{"formula": "SiMe3(NMe2) adsorbed on Ir(111), with a quarter layer of O in fcc hollows (2×2)", "case": "molecularly adsorbed at 0.98 per nm²", "xc": "vdW-DF2", "remark": "at best metastable, as a reacted form is lower in r2SCAN+rVV10", "shortest bond from adsorbate H to surface Ir [Å]": 2.00}